Calculated properties

compound, symmetry, system, theory, surface energy σ [J/m2]
MnB4, Pnnm, "(100) surface, terminated by half a plane of Mn, with B beneath", r2SCAN, 3.1